Calculated properties

Within r²SCAN, Ba2SnMo2N4 (P-1) is found to have a formation energy of -0.7 eV/atom. Rb3Ba7Ni5Ir5O30 (R3m) was studied in r²SCAN (remark: the magnetic order is undecided), where its magnetic moment per atom equals 0.2 μB/atom. CuSn2O3 (Pm) was studied in r2SCAN+rVV10, where its magnetic moment per atom equals 0.0 μB/atom. Within r2SCAN+rVV10, IrTa2O7 (C2/c) is found to have a formation energy of -2.4 eV/atom. Within r2SCAN+rVV10, Mo2Sb3P2 (Imm2) is found to have a calculated E_gap of 0.0 eV. Co2Sb2O5 (Pbam) was studied in r2SCAN+U+rVV10, where its magnetic moment per atom equals 0.0 μB/atom. Within HSE, CsFeSiO4 (Pmc21) is found to have a calculated E_gap of 4.6 eV. Cu9Mg8Fe3Sb4O27 (P-62m) was studied in r2SCAN+U, where its density equals 5.10 g/cm^3 and its energy relative to competing phases equals 27 meV per atom. Within GW (G0W0 from r2SCAN), NaSi2N3 (Cmc21) is found to have a calculated E_gap of 6.6 eV. Within r²SCAN, FeAlB4 (P6/mmm) is found to have a formation energy of -0.1 eV/atom. YCu2Si (Cmcm) was studied in r²SCAN, where its formation energy equals -0.5 eV/atom. Rh4PtZn4Ge (R-3m) was studied in r²SCAN, where its magnetic moment per atom equals 0.0 μB/atom. Within r²SCAN, Mn3Ir4Ge (P-6m2) is found to have a formation energy of -0.3 eV/atom. Within r2SCAN+rVV10, ZnAl2SnO6 (C2/m) is found to have a calculated minimum direct energy gap of 2.44 eV. the ScPd4Ga3(11-23) surface (R3) was studied in r²SCAN, where its surface energy equals 1.3 J m⁻². W9Si (P4/nmm) was studied in r²SCAN, where its density equals 17.99 g/cm^3, its energy relative to competing phases equals 2 meV per atom, its cohesive energy per atom equals 7.68 eV/atom and its electronic density of states at the Fermi level N(E_F) equals 0.34 per eV per atom. Within r²SCAN, NiPdGe (P4/nmm) is found to have a calculated E_gap of 0.0 eV. Within r2SCAN+U+rVV10, CoCrF7 (P1) is found to have a maximum local magnetic moment of 3.12 μ_B, a magnetic polarization J of 0.00 T and an energy gain of the FM state over the most stable alternative spin configuration of -65 meV per magnetic atom. Within r²SCAN, W3O5 (Cmcm) is found to have a V/N of 12 A^3/atom. KBa7Ni8O24 (P-6m2) was studied in r²SCAN, where its maximum local magnetic moment equals 0.05 μ_B, its magnetic polarization J equals 0.02 T and its abs((N_↑ − N_↓)/(N_↑ + N_↓)) at E_F equals 57 %. Within r²SCAN, BaMn3Se4 (P6522) is found to have a density of 4.64 g/cm^3, an energy relative to competing phases of 38 meV per atom and a cohesive energy per atom of 4.01 eV/atom. Mn3RuSi (P4/nmm) was studied in r²SCAN, where its density equals 7.29 g/cm^3, its energy relative to competing phases equals 49 meV per atom, its cohesive energy per atom equals 4.45 eV/atom and its electronic density of states at the Fermi level N(E_F) equals 0.46 per eV per atom. Ga5BiP4 (Pmm2) was studied in r2SCAN+rVV10, where its V/N equals 22 A^3/atom. CdBe2O3 (Cmc21) was studied in r²SCAN, where its V/N equals 9 A^3/atom.